Calculated properties

Task: estimate the r2SCAN+rVV10 result for Y6As2TeSe3 in C2/m.
Answer: Y–Se nearest-neighbor distance 2.81 Å, Y–As nearest-neighbor distance 2.82 Å and Y–Te nearest-neighbor distance 3.03 Å

Task: estimate the DFT (r2SCAN) result for LuCoSi in No. 62.
Answer: Co–Si nearest-neighbor distance 2.38 Å and Lu–Co nearest-neighbor distance 2.80 Å

Q: What does DFT (r2SCAN) give for BaPdF5 in No. 15?
A: The Pd–F nearest-neighbor distance is 1.94 Å and the Ba–F nearest-neighbor distance is 2.69 Å.

Task: estimate the DFT (r2SCAN) result for AuScO2 in No. 166.
Answer: Au–O nearest-neighbor distance 2.04 Å and Sc–O nearest-neighbor distance 2.12 Å